Formula, Symmetry, System, Theory, Remark, Result
InGa5TeS5, Cm, -, HSE06+D3(BJ), -, theoretical band gap 2.13 eV
Rb2 Se5 V1, "C2, no. 5", "(001) surface plane, 9.8 Å thick film", r2SCAN+rVV10, not the ground state, ionization potential 4.28 eV
CdI2-type NiO₂, -, -, TASK, -, theoretical widest gap near the Fermi level 1.219 eV; theoretical gap between filled and empty levels 1.219 eV
Cu2 Ni1, "P3̄m1, no. 164", "(101̄0) surface plane, 10.8 Å thick film", DFT (LDA), -, work function 5.07 eV
Ga1 Hf2 Pt9, "P4/mmm, no. 123", "neutral Pt monovacancy (V(Pt)) (site 3 of 4), 24 atoms per supercell", optB88-vdW, -, density of states within about 0.4 eV of the Fermi level 0.405 states/eV per atom
Al1 Ga3 S2 Se1 Te1, "Cm, no. 8", -, r2SCAN+D3(BJ), -, mean distance from Ga to its 4 nearest neighbours 2.470 Å; mean distance from Al to its 4 nearest neighbours 2.374 Å
Ag4 Br1 Cl2 I1, "I4̄, no. 82", -, PET-OMAD-S (machine-learned potential), -, transverse speed of sound in a polycrystal 0.852 km/s; elastic Debye temperature 94.89 K
TiTaO4, -, "(010) film, about 11 Å thick (on the ordered crystal's own axes), with S for the outermost O", DFT-HSE06, -, ionization potential 6.21 eV
Al5 Cu2 Ni3, "Cmmm, no. 65", "(100) surface plane, 8.1 Å thick film", SG4, -, work function 4.67 eV
Hg1 Mn1 Se2, "P6₃/mmc, no. 194", "neutral Hg monovacancy (V(Hg)), 32 atoms per supercell", DFT-r2SCAN, -, density of states within about 0.4 eV of the Fermi level 0.217 states/eV per atom; spin polarisation near the Fermi level 68.75 %; net spin moment of the cell 24 μB; largest spin moment on one atom 3.381 μB
Nb9 Ta1, "P4/mmm, no. 123", "(101) surface plane, 12.8 Å thick film", rMS-RPBEl, -, theoretical band gap 0.00 eV
Pb7SSe2Te4, P1, "Bi substituting for Te (site 4 of 4), 1 in 8", DFT-PBEsol, -, lattice constant a 4.415 Å; lattice constant b 9.897 Å; lattice constant c 10.85 Å; mean distance from the doped site to its 6 nearest neighbours 3.172 Å; change in volume per atom -0.357 %
Au8ZnAl2, P-1, -, SevenNet-0 (machine-learned potential), -, formation energy -0.25 eV/atom
Au1 In2 Ti1, "P4/mmm, no. 123", -, HSEsol, -, density of states within about 0.4 eV of the Fermi level 0.450 states/eV per atom
Au1 Co1 Sn4, "P4/mmm, no. 123", "(101) surface plane, 7.4 Å thick film", DFT-HSE06, -, density of states within about 0.2 eV of the Fermi level 0.354 states/eV per atom
O3 W1, "P4/nmm, no. 129", "Rh replacing W (Rh(W)), 1 of 8 replaced", DFT-PBEsol, doubtful: the cell isn't fully relaxed, net spin moment of the cell 3 μB; largest spin moment on one atom 0.779 μB